Relaxed structures from a DFT study of interstitial O near the interface of orthorhombic Hf0.5Zr0.5O2(100) on amorphous Al2O3

They can include metastable forms and reference structures, such as a clean host or a free molecule. Learned potentials proposed many of the starting structures, and made any amorphous part.

A periodic cell (Al54Hf25O182Zr25, charge -2), relaxed in r2SCAN:
286
Lattice="11.3069 0 0 0.0483 11.343 0 0 0 24.4208" pbc="T T T"
O 7.104 3.963 0.042
O 6.189 1.591 0.084
O 1.381 3.406 0.147
O 8.616 6.111 0.145
O 3.606 8.175 0.099
O 7.521 8.678 0.096
O 4.477 10.768 0.064
O 4.684 4.472 0.209
O 10.072 10.072 0.37
O 8.946 2.166 0.466
O 11.123 6.447 0.494
O 1.807 10.989 0.497
Zr 6.405 11.1 0.955
Zr 1.909 1.65 1.138
Zr 4.137 6.383 1.054
Zr 8.85 4.246 1.157
Zr 11.096 8.315 1.235
Hf 1.067 5.063 1.414
Hf 3.25 9.736 1.449
Hf 9.857 0.616 1.548
Hf 5.529 3.035 1.463
Hf 7.552 7.209 1.502
O 3.784 1.827 1.76
O 8.158 10.94 1.947
O 10.648 4.016 2.037
O 1.544 8.602 2.058
O 5.944 6.141 2.197
O 9.437 7.912 2.394
O 5.098 10.188 2.414
O 0.403 1.13 2.48
O 2.787 5.631 2.513
O 7.304 3.393 2.558
O 6.053 1.201 2.709
O 3.859 7.988 2.699
O 1.617 3.388 2.764
O 8.375 5.662 2.782
O 10.572 10.267 2.844
O 0.364 6.412 3.076
O 7.105 8.523 3.103
O 2.643 10.938 3.093
O 9.371 1.746 3.202
O 4.87 3.931 3.206
Zr 8.807 9.658 3.723
Zr 4.367 0.604 3.769
Zr 11.134 2.892 3.784
Zr 2.111 7.432 3.79
Zr 6.596 5.105 3.867
Hf 7.536 1.795 4.123
Hf 3.064 4.07 4.11
Hf 9.876 6.387 4.081
Hf 5.328 8.614 4.067
Hf 0.802 10.904 4.09
O 3.163 2.005 4.59
O 10.007 4.351 4.633
O 5.378 6.563 4.625
O 7.701 11.062 4.645
O 0.958 8.87 4.656
O 4.695 10.327 5.018
O 0.16 1.294 5.109
O 2.395 5.819 5.121
O 9.241 8.116 5.07
O 6.931 3.514 5.187
O 3.538 8.1 5.345
O 5.802 1.262 5.418
O 1.309 3.565 5.392
O 8.102 5.844 5.362
O 10.395 10.392 5.433
O 8.881 2.031 5.79
O 4.267 4.222 5.837
O 11.11 6.567 5.811
O 6.569 8.718 5.84
O 2.088 11.12 5.801
Zr 1.966 1.826 6.414
Zr 8.769 4.064 6.416
Zr 4.207 6.322 6.38
Zr 10.959 8.636 6.427
Zr 6.541 10.767 6.542
Hf 10.036 0.665 6.728
Hf 0.958 5.157 6.745
Hf 3.181 9.685 6.672
Hf 5.491 2.855 6.771
Hf 7.677 7.297 6.791
O 6.053 5.921 7.059
O 3.757 1.758 7.308
O 10.64 3.927 7.259
O 1.522 8.524 7.29
O 8.429 11 7.295
O 4.78 10.466 7.548
O 2.736 5.688 7.73
O 0.495 1.125 7.757
O 7.272 3.383 7.776
O 9.397 8.007 7.759
O 8.607 5.528 7.931
O 4.002 7.98 7.978
O 10.658 10.189 8.037
O 6.149 1.141 8.105
O 1.634 3.43 8.071
O 6.858 9.541 8.335
O 0.351 6.335 8.444
O 9.429 1.84 8.496
O 4.899 3.906 8.518
O 2.615 10.765 8.517
O 7.081 7.259 8.788
Zr 4.353 0.537 9.035
Zr 6.627 5.19 8.996
Zr 2.172 7.404 9.008
Zr 11.136 2.887 9.078
Zr 8.753 9.786 9.077
Hf 9.851 6.428 9.345
Hf 0.799 10.823 9.313
Hf 7.609 1.91 9.416
Hf 3.124 4.011 9.397
Hf 5.518 8.381 9.441
O 5.105 6.298 9.839
O 3.172 1.954 9.934
O 0.96 8.807 9.933
O 10.165 4.413 10.037
O 7.853 11.315 10.113
O 0.195 1.199 10.336
O 2.361 5.731 10.271
O 7.013 3.613 10.389
O 9.318 8.161 10.413
O 4.783 10.303 10.501
O 8.138 5.854 10.608
O 5.726 1.356 10.735
O 3.542 8.047 10.677
O 10.33 10.455 10.662
O 1.327 3.46 10.752
O 6.902 8.934 10.982
O 8.954 2.105 11.194
O 11.091 6.648 11.196
O 2.13 10.914 11.219
O 4.28 4.182 11.29
Zr 1.896 1.558 11.552
Zr 11.075 8.774 11.643
Zr 8.656 4.163 11.691
Zr 4.069 6.238 11.671
Zr 6.533 10.889 11.676
Hf 0.778 5.08 11.832
Hf 7.936 7.42 11.96
Hf 3.417 9.543 12.084
Hf 10.017 0.625 12.151
Hf 5.344 2.728 12.216
O 5.918 6.905 12.273
O 10.484 4.158 12.701
O 8.461 10.714 12.741
O 3.44 1.951 12.799
O 2.296 5.922 12.764
O 1.521 8.546 12.803
O 0.386 1.645 12.957
O 7.089 3.412 12.997
O 8.343 5.733 13.149
O 11.125 10.372 13.139
O 6.118 0.914 13.224
O 9.698 8.105 13.153
O 5.224 9.766 13.194
O 3.82 7.681 13.454
O 7.41 8.267 13.837
O 9.423 2.014 13.946
Al 5.641 7.839 13.855
O 2.895 10.448 13.896
Al 10.976 2.989 13.966
O 1.385 3.843 13.996
O 4.413 3.829 14.148
Al 2.098 7.179 14.056
Al 8.693 9.526 14.078
Al 2.917 2.893 14.213
Al 1.222 9.931 14.18
Al 7.908 2.753 14.385
O 0.308 6.391 14.524
Al 6.422 0.331 14.843
Al 7.676 5.768 14.769
O 5.929 6.11 14.765
Al 10.173 7.366 14.758
Al 4.235 9.952 14.993
Al 4.478 5.207 15.193
O 1.582 8.447 15.3
O 7.797 10.557 15.281
Al 0.964 4.969 15.418
O 2.763 5.846 15.389
O 10.028 9.06 15.437
O 6.992 1.819 15.512
O 8.058 4.164 15.456
O 5.29 8.531 15.488
O 2.46 2.06 15.593
O 10.792 3.891 15.618
O 0.792 10.985 15.642
O 8.918 6.615 15.769
O 5.089 11.316 15.813
Al 1.693 0.887 16.512
O 3.256 9.938 16.519
Al 11.037 9.967 16.588
Al 9.357 4.009 16.667
O 4.464 4.902 16.948
Al 2.224 8.648 16.949
Al 6.131 8.155 16.991
Al 8.24 10.304 16.966
Al 7.325 1.985 17.203
O 1.178 5.219 17.241
O 9.075 2.34 17.276
O 6.652 6.464 17.421
O 7.864 8.638 17.355
Al 2.933 5.67 17.456
O 9.842 10.916 17.454
Al 4.356 10.995 17.489
O 0.496 1.414 17.737
Al 8.56 6.891 17.684
O 7.324 0.292 17.766
O 3.094 7.389 17.78
O 0.732 9.176 17.823
O 2.792 0.6 17.879
O 6.441 3.212 17.928
Al 5.951 4.859 17.906
O 5.348 9.415 17.929
O 8.969 5.083 18.01
Al 10.138 1.228 18.166
O 10.341 7.146 18.262
Al 0.226 5.846 18.603
O 5.07 0.305 18.996
Al 1.648 1.085 19.176
O 3.114 5.346 19.292
Al 0.05 8.336 19.308
Al 6.896 0.097 19.474
O 1.217 6.994 19.499
Al 4.994 9.216 19.612
O 1.666 2.842 19.743
O 5.865 4.948 19.672
O 7.981 6.822 19.717
O 10.181 2.085 19.756
O 10.847 4.72 19.772
Al 3.058 7.237 19.761
O 3.217 9.204 19.834
O 4.988 7.478 19.866
Al 9.036 5.133 19.958
O 0.528 11.191 19.974
O 8.735 0.147 20.075
O 9.831 8.906 20.128
Al 3.043 3.884 20.238
O 4.44 2.839 20.317
O 8.122 3.689 20.311
Al 6.31 6.468 20.342
Al 4.446 1.084 20.438
O 6.791 1.63 20.357
Al 0.066 3.182 20.402
O 6.404 10.009 20.355
O 2.763 0.549 20.514
Al 6.271 3.38 20.463
Al 8.583 1.955 20.636
Al 2.054 10.243 20.744
Al 10.24 10.597 20.659
O 0.825 8.94 20.969
Al 8.91 7.702 21.145
O 9.317 5.989 21.56
O 3.038 7.17 21.796
O 2.502 4.298 21.926
O 4.999 0.298 21.956
O 7.737 8.709 22.03
O 0.199 2.748 22.109
O 6.426 6.252 22.072
Al 6.319 10.298 22.108
O 6.227 3.515 22.276
O 8.729 2.057 22.396
O 0.463 6.352 22.427
Al 0.271 8.112 22.408
O 2.781 10.094 22.406
O 10.303 10.571 22.407
O 5.294 8.889 22.544
Al 2.123 5.903 22.641
Al 3.591 8.553 22.8
Al 1.777 2.98 22.906
O 9.863 7.99 22.881
Al 3.632 0.144 23.095
Al 6.589 7.778 23.11
Al 10.053 5.992 23.296
O 2.722 1.603 23.36
Al 7.292 2.487 23.406
Al 10.17 2.462 23.42
Al 6.04 4.975 23.404
Al 8.841 9.586 23.408
O 7.435 10.873 23.375
O 10.024 4.216 23.762
O 0.813 8.934 23.827
Al 0.245 10.68 23.824
O 11.129 1.099 24.228
O 5.899 6.683 24.315
O 2.41 5.834 24.366

A periodic cell (Al54Hf25O182Zr25, charge +1, net moment 1 μB), relaxed in r2SCAN:
286
Lattice="11.3069 0 0 0.0483 11.343 0 0 0 24.4208" pbc="T T T"
O 6.219 1.639 0.05
O 2.363 5.881 0.006
O 3.654 8.18 0.123
O 7.601 8.658 0.092
O 4.503 10.791 0.09
O 1.403 3.416 0.153
O 4.688 4.513 0.189
O 8.779 6.156 0.185
O 10.099 10.106 0.367
O 9.035 2.18 0.508
O 11.05 6.454 0.469
O 1.81 10.967 0.527
Zr 6.454 11.146 0.923
Zr 1.909 1.646 1.115
Zr 8.918 4.216 1.133
Zr 4.178 6.4 1.077
Zr 11.105 8.456 1.299
Hf 5.532 3.05 1.433
Hf 9.902 0.629 1.542
Hf 1.119 5.039 1.478
Hf 7.549 7.239 1.542
Hf 3.27 9.75 1.454
O 3.798 1.807 1.752
O 8.204 10.965 1.946
O 10.688 4.032 2.065
O 1.597 8.567 2.064
O 5.942 6.1 2.227
O 9.463 7.921 2.408
O 0.437 1.127 2.499
O 7.346 3.408 2.533
O 5.099 10.281 2.464
O 2.856 5.635 2.557
O 6.097 1.237 2.655
O 8.429 5.676 2.74
O 3.935 8.019 2.749
O 1.665 3.406 2.777
O 10.64 10.207 2.825
O 7.105 8.637 3.014
O 0.413 6.387 3.083
O 2.665 10.926 3.124
O 9.412 1.744 3.221
O 4.888 3.782 3.234
Zr 4.355 0.715 3.696
Zr 8.827 9.663 3.713
Zr 11.177 2.867 3.802
Zr 6.698 5.013 3.806
Zr 2.177 7.419 3.813
Hf 7.575 1.815 4.082
Hf 9.914 6.33 4.083
Hf 5.339 8.86 4.054
Hf 0.842 10.883 4.122
Hf 3.096 4.079 4.159
O 3.1 1.986 4.599
O 10.012 4.291 4.643
O 6.044 6.957 4.647
O 0.991 8.837 4.649
O 7.708 11.127 4.597
O 5.033 5.924 4.68
O 9.2 8.064 5.048
O 0.143 1.256 5.146
O 4.644 10.469 5.138
O 6.917 3.51 5.212
O 2.363 5.832 5.185
O 5.792 1.317 5.348
O 1.285 3.54 5.402
O 8.177 5.759 5.388
O 3.698 8.085 5.38
O 10.353 10.343 5.408
O 8.83 1.988 5.834
O 11.109 6.542 5.814
O 6.684 8.972 5.776
O 2.057 11.05 5.863
O 4.127 4.116 5.978
Zr 1.949 1.785 6.429
Zr 8.743 4.049 6.448
Zr 10.991 8.602 6.412
Zr 6.502 10.941 6.416
Zr 4.138 6.305 6.544
Hf 7.7 7.399 6.641
Hf 9.982 0.589 6.737
Hf 0.936 5.121 6.741
Hf 5.468 2.842 6.779
Hf 3.253 9.672 6.753
O 6.049 6.2 7.204
O 3.781 1.623 7.299
O 10.579 3.961 7.309
O 1.541 8.519 7.27
O 8.317 10.827 7.315
O 9.479 7.932 7.72
O 0.454 1.084 7.759
O 7.252 3.386 7.794
O 2.689 5.625 7.783
O 5.048 10.171 7.803
O 6.132 1.14 8.05
O 8.421 5.656 7.995
O 3.873 7.932 8.033
O 10.647 10.168 8.027
O 1.605 3.359 8.066
O 7.135 8.463 8.421
O 9.397 1.753 8.487
O 4.88 3.959 8.518
O 0.346 6.285 8.454
O 2.675 10.745 8.515
Zr 6.618 5.139 9.033
Zr 4.372 0.545 9.072
Zr 11.1 2.844 9.082
Zr 2.086 7.38 9.056
Zr 8.818 9.683 9.076
Hf 9.853 6.376 9.346
Hf 0.807 10.816 9.312
Hf 7.601 1.844 9.436
Hf 3.081 3.983 9.406
Hf 5.383 8.562 9.416
O 5.35 6.518 9.817
O 3.169 1.938 9.94
O 0.91 8.807 9.914
O 10.043 4.354 9.992
O 7.697 11.16 9.961
O 0.171 1.177 10.34
O 2.41 5.713 10.278
O 6.985 3.573 10.385
O 9.296 8.096 10.409
O 4.733 10.307 10.525
O 8.045 5.878 10.56
O 10.285 10.425 10.631
O 5.724 1.331 10.725
O 1.295 3.461 10.746
O 3.506 8.045 10.682
O 6.8 8.888 10.986
O 8.874 2.011 11.171
O 4.339 4.219 11.232
O 11.114 6.6 11.187
O 2.095 10.9 11.197
Zr 1.871 1.536 11.568
Zr 8.618 4.162 11.678
Zr 4.094 6.265 11.659
Zr 11.05 8.751 11.661
Zr 6.515 10.858 11.716
Hf 0.802 5.056 11.908
Hf 7.881 7.419 11.972
Hf 3.386 9.531 12.124
Hf 10.002 0.61 12.181
Hf 5.342 2.737 12.22
O 5.903 6.853 12.336
O 10.449 4.114 12.663
O 8.439 10.676 12.708
O 3.428 1.969 12.771
O 2.352 5.925 12.76
O 1.5 8.536 12.796
O 0.378 1.628 12.964
O 7.09 3.403 12.99
O 8.322 5.719 13.116
O 9.676 8.088 13.144
O 11.109 10.359 13.121
O 6.122 0.925 13.225
O 5.203 9.794 13.184
O 3.811 7.712 13.448
O 7.385 8.269 13.837
O 9.407 1.98 13.922
O 1.364 3.869 13.921
Al 5.625 7.814 13.895
O 2.865 10.457 13.9
Al 10.956 2.977 13.962
O 4.416 3.823 14.119
Al 2.104 7.17 14.065
Al 8.675 9.518 14.092
Al 2.901 2.913 14.189
Al 1.195 9.929 14.201
Al 7.903 2.742 14.388
O 0.314 6.374 14.475
Al 7.68 5.764 14.762
O 5.928 6.103 14.79
Al 10.19 7.368 14.756
Al 6.405 0.352 14.859
Al 4.214 9.964 15.008
Al 4.48 5.186 15.197
O 1.574 8.438 15.297
O 7.79 10.577 15.273
O 8.073 4.162 15.437
Al 0.967 4.963 15.412
O 2.761 5.826 15.371
O 10.038 9.069 15.414
O 6.967 1.844 15.526
O 5.271 8.543 15.491
O 2.38 2.114 15.565
O 10.798 3.88 15.595
O 0.775 10.996 15.64
O 8.927 6.616 15.747
O 5.064 11.335 15.809
Al 1.676 0.913 16.508
O 3.235 9.95 16.524
Al 11.023 9.981 16.596
Al 9.364 4.016 16.659
O 4.457 4.889 16.949
Al 6.123 8.165 16.993
Al 2.214 8.651 16.953
Al 8.222 10.324 16.969
Al 7.315 2.008 17.219
O 1.169 5.23 17.23
O 9.069 2.354 17.267
O 7.861 8.65 17.333
O 6.65 6.476 17.417
Al 2.929 5.665 17.466
O 9.826 10.93 17.454
Al 4.343 11.01 17.492
O 0.491 1.426 17.742
Al 8.557 6.905 17.676
O 7.312 0.312 17.77
O 3.089 7.388 17.773
O 0.724 9.185 17.819
O 2.795 0.639 17.865
Al 5.945 4.879 17.909
O 5.341 9.429 17.92
O 6.44 3.224 17.986
O 8.959 5.093 17.996
Al 10.132 1.243 18.158
O 10.337 7.153 18.259
Al 0.226 5.856 18.603
O 5.061 0.297 19.006
Al 1.655 1.097 19.177
O 3.106 5.357 19.298
Al 0.049 8.348 19.303
Al 6.891 0.101 19.479
O 1.213 7.005 19.507
Al 4.983 9.239 19.603
O 5.853 4.983 19.672
O 7.976 6.841 19.712
O 10.17 2.085 19.757
O 1.667 2.852 19.753
O 10.839 4.724 19.763
Al 3.057 7.249 19.752
O 3.208 9.213 19.838
Al 9.026 5.135 19.929
O 4.976 7.502 19.876
O 0.536 11.201 19.979
O 8.721 0.151 20.097
O 9.837 8.928 20.113
Al 3.043 3.894 20.241
O 4.437 2.847 20.297
O 8.115 3.694 20.306
Al 6.304 6.497 20.34
Al 4.452 1.095 20.442
O 6.779 1.633 20.372
Al 0.06 3.184 20.391
Al 6.26 3.39 20.395
O 6.4 10.009 20.354
O 2.769 0.558 20.525
Al 8.574 1.96 20.635
Al 2.055 10.256 20.749
Al 10.244 10.614 20.651
O 0.832 8.95 20.98
Al 8.914 7.725 21.118
O 9.313 5.995 21.535
O 3.044 7.173 21.836
O 5.017 0.309 21.966
O 2.52 4.3 21.951
O 7.749 8.741 22.023
O 0.204 2.747 22.103
O 6.418 6.295 22.083
Al 6.338 10.304 22.101
O 6.188 3.565 22.232
O 8.713 2.072 22.409
Al 0.289 8.117 22.407
O 2.781 10.1 22.432
O 10.316 10.585 22.408
O 0.479 6.347 22.453
O 5.311 8.911 22.583
Al 2.143 5.899 22.67
O 9.877 7.997 22.833
Al 3.608 8.56 22.81
Al 1.781 2.972 22.9
Al 3.656 0.146 23.096
Al 6.617 7.809 23.119
Al 10.086 5.979 23.204
Al 7.236 2.552 23.308
O 2.722 1.593 23.384
Al 10.183 2.455 23.4
Al 6.042 5.009 23.37
Al 8.869 9.585 23.385
O 7.442 10.871 23.4
O 10.038 4.216 23.736
Al 0.273 10.688 23.794
O 0.805 8.916 23.857
O 11.179 1.106 24.22
O 7.153 4.019 24.415
O 6 6.697 24.366

A periodic cell (Al54Hf25O182Zr25), relaxed in r2SCAN:
286
Lattice="11.3069 0 0 0.0483 11.343 0 0 0 24.4208" pbc="T T T"
O 7.114 3.939 0.02
O 6.206 1.571 0.08
O 1.385 3.396 0.148
O 8.618 6.109 0.139
O 3.619 8.169 0.104
O 7.507 8.697 0.118
O 4.492 10.762 0.083
O 4.698 4.465 0.217
O 10.081 10.071 0.371
O 9.007 2.161 0.5
O 11.132 6.44 0.506
O 1.822 10.971 0.515
Zr 6.432 11.068 0.931
Zr 4.145 6.372 1.044
Zr 1.919 1.638 1.123
Zr 8.866 4.232 1.129
Zr 11.11 8.315 1.22
Hf 5.538 3.013 1.447
Hf 1.081 5.054 1.402
Hf 9.884 0.601 1.538
Hf 7.555 7.2 1.494
Hf 3.263 9.72 1.452
O 3.794 1.802 1.78
O 8.176 10.931 1.967
O 10.654 4.033 2.061
O 1.562 8.579 2.058
O 5.937 6.15 2.216
O 9.451 7.897 2.393
O 5.108 10.182 2.45
O 0.423 1.114 2.481
O 7.312 3.378 2.546
O 2.804 5.62 2.515
O 6.065 1.19 2.709
O 3.883 7.979 2.723
O 1.636 3.374 2.765
O 8.377 5.644 2.768
O 10.595 10.242 2.843
O 0.396 6.389 3.087
O 7.115 8.513 3.117
O 2.661 10.91 3.121
O 9.398 1.73 3.215
O 4.88 3.919 3.204
Zr 4.371 0.598 3.745
Zr 8.817 9.65 3.698
Zr 11.152 2.873 3.767
Zr 6.595 5.085 3.835
Zr 2.134 7.416 3.78
Hf 9.906 6.338 4.031
Hf 7.558 1.796 4.083
Hf 3.074 4.06 4.1
Hf 5.341 8.627 4.082
Hf 0.818 10.879 4.084
O 3.189 1.997 4.606
O 10.034 4.323 4.647
O 0.957 8.845 4.646
O 7.717 11.071 4.641
O 5.467 6.591 4.689
O 0.174 1.266 5.116
O 2.417 5.805 5.122
O 9.223 8.059 5.058
O 4.708 10.346 5.099
O 6.934 3.493 5.181
O 8.12 5.767 5.322
O 5.825 1.251 5.415
O 1.321 3.539 5.4
O 3.568 8.094 5.368
O 10.374 10.359 5.421
O 8.883 2.024 5.804
O 4.316 4.239 5.837
O 11.112 6.551 5.806
O 2.098 11.082 5.826
O 6.634 8.799 5.853
Zr 1.975 1.79 6.405
Zr 8.766 4.043 6.412
Zr 4.226 6.317 6.399
Zr 11.002 8.614 6.394
Zr 6.553 10.835 6.476
Hf 7.788 7.305 6.595
Hf 10.046 0.646 6.704
Hf 5.511 2.854 6.748
Hf 0.963 5.131 6.718
Hf 3.243 9.676 6.707
O 6.091 6.017 7.15
O 3.794 1.714 7.301
O 10.602 3.959 7.288
O 1.535 8.538 7.271
O 8.416 10.944 7.311
O 2.723 5.65 7.719
O 4.937 10.249 7.741
O 0.496 1.137 7.751
O 7.284 3.375 7.778
O 9.411 8.039 7.756
O 8.495 5.649 7.952
O 3.896 7.93 8.002
O 10.759 10.217 8.005
O 6.17 1.114 8.072
O 1.62 3.407 8.069
O 0.335 6.324 8.427
O 6.877 7.872 8.423
O 9.437 1.778 8.497
O 4.902 3.92 8.514
O 7.065 9.307 8.522
O 2.682 10.788 8.503
Zr 4.387 0.583 9.041
Zr 6.61 5.155 9.003
Zr 2.093 7.377 9.001
Zr 11.123 2.882 9.077
Zr 9.028 9.854 9.104
Hf 9.85 6.435 9.348
Hf 0.884 10.853 9.33
Hf 7.628 1.867 9.428
Hf 3.103 4.01 9.383
Hf 5.25 8.546 9.49
O 5.256 6.443 9.843
O 3.174 1.959 9.941
O 0.928 8.818 9.919
O 10.086 4.416 10.004
O 7.811 11.226 10.057
O 0.213 1.218 10.324
O 2.399 5.734 10.256
O 7.02 3.601 10.36
O 9.271 8.185 10.406
O 8.05 5.922 10.532
O 4.713 10.364 10.545
O 5.75 1.355 10.719
O 3.513 8.074 10.688
O 10.362 10.481 10.655
O 1.31 3.487 10.753
O 6.705 8.867 11.049
O 8.93 2.075 11.179
O 11.087 6.642 11.183
O 2.1 10.923 11.219
O 4.321 4.205 11.251
Zr 1.883 1.574 11.565
Zr 8.626 4.194 11.658
Zr 4.087 6.245 11.667
Zr 11.07 8.775 11.672
Zr 6.525 10.863 11.699
Hf 0.777 5.079 11.884
Hf 7.868 7.444 11.964
Hf 10.002 0.646 12.208
Hf 5.34 2.728 12.223
Hf 3.39 9.559 12.152
O 5.894 6.822 12.352
O 10.447 4.139 12.678
O 2.319 5.945 12.746
O 8.453 10.682 12.719
O 3.438 1.96 12.794
O 1.504 8.551 12.807
O 0.384 1.647 12.967
O 7.096 3.403 12.974
O 8.313 5.734 13.104
O 9.677 8.099 13.145
O 11.111 10.374 13.14
O 6.124 0.92 13.217
O 5.194 9.807 13.226
O 3.807 7.714 13.454
O 7.38 8.272 13.837
O 9.418 1.98 13.928
O 1.369 3.878 13.925
Al 5.621 7.809 13.901
O 2.86 10.467 13.922
Al 10.964 2.994 13.965
O 4.412 3.829 14.131
Al 2.1 7.175 14.069
Al 8.676 9.517 14.094
Al 2.9 2.916 14.201
Al 1.192 9.937 14.217
Al 7.906 2.741 14.372
O 0.308 6.382 14.485
Al 7.681 5.759 14.754
O 5.931 6.099 14.804
Al 10.18 7.369 14.757
Al 6.399 0.337 14.85
Al 4.219 9.96 15.019
Al 4.476 5.192 15.206
O 1.572 8.442 15.305
O 7.783 10.564 15.276
O 8.085 4.156 15.423
Al 0.966 4.969 15.412
O 2.758 5.834 15.365
O 10.034 9.066 15.421
O 6.98 1.829 15.506
O 5.267 8.53 15.504
O 2.366 2.119 15.574
O 10.8 3.881 15.601
O 8.917 6.615 15.744
O 0.769 10.996 15.655
O 5.065 11.335 15.819
Al 1.664 0.917 16.517
O 3.237 9.945 16.535
Al 11.017 9.975 16.606
Al 9.362 4.001 16.664
O 4.445 4.889 16.954
Al 6.116 8.152 17.007
Al 2.212 8.649 16.963
Al 8.212 10.31 16.972
Al 7.317 1.992 17.201
O 1.167 5.23 17.23
O 9.069 2.337 17.27
O 7.855 8.636 17.34
O 6.644 6.464 17.43
Al 2.922 5.665 17.478
O 9.815 10.915 17.459
Al 4.339 11.008 17.501
Al 8.552 6.891 17.683
O 7.299 0.301 17.764
O 0.473 1.412 17.75
O 3.092 7.386 17.775
O 0.72 9.182 17.827
O 2.788 0.64 17.867
O 6.437 3.22 17.934
Al 5.937 4.864 17.911
O 5.343 9.426 17.928
O 8.97 5.083 17.997
Al 10.116 1.223 18.186
O 10.331 7.154 18.255
Al 0.213 5.853 18.599
O 5.055 0.29 19.016
Al 1.639 1.092 19.18
O 3.104 5.349 19.299
Al 0.041 8.339 19.31
Al 6.889 0.099 19.477
O 1.21 6.998 19.493
Al 4.988 9.23 19.612
O 1.658 2.847 19.744
O 5.847 4.955 19.673
O 7.976 6.819 19.717
O 10.169 2.098 19.765
O 10.838 4.728 19.771
Al 3.053 7.245 19.763
O 3.21 9.21 19.833
O 4.982 7.489 19.867
Al 9.028 5.134 19.957
O 0.52 11.193 19.978
O 8.735 0.156 20.062
O 9.824 8.906 20.134
Al 3.038 3.883 20.236
O 4.433 2.835 20.305
O 8.108 3.695 20.313
Al 6.3 6.472 20.341
Al 4.436 1.084 20.449
O 6.785 1.629 20.366
Al 0.06 3.19 20.404
Al 6.256 3.38 20.439
O 6.413 10.004 20.356
O 2.753 0.553 20.519
Al 8.576 1.963 20.639
Al 2.047 10.246 20.746
Al 10.235 10.599 20.659
O 0.822 8.941 20.971
Al 8.903 7.699 21.141
O 9.311 5.99 21.562
O 3.033 7.169 21.798
O 2.505 4.288 21.93
O 5.003 0.297 21.965
O 7.741 8.706 22.045
O 0.198 2.742 22.11
O 6.416 6.256 22.075
Al 6.323 10.293 22.104
O 6.193 3.519 22.259
O 8.716 2.058 22.408
O 0.463 6.343 22.432
Al 0.274 8.103 22.403
O 2.78 10.095 22.415
O 10.296 10.567 22.409
Al 2.124 5.895 22.636
O 5.293 8.891 22.554
Al 3.588 8.549 22.798
Al 1.778 2.968 22.9
O 9.869 7.985 22.896
Al 3.641 0.134 23.105
Al 6.585 7.778 23.113
Al 7.242 2.483 23.349
Al 10.056 5.991 23.285
O 2.73 1.596 23.378
Al 10.174 2.452 23.419
Al 6.046 4.974 23.394
Al 8.851 9.581 23.401
O 7.44 10.87 23.376
O 10.036 4.213 23.762
O 0.822 8.927 23.824
Al 0.257 10.671 23.81
O 11.156 1.085 24.22
O 5.92 6.674 24.328
O 2.42 5.826 24.364
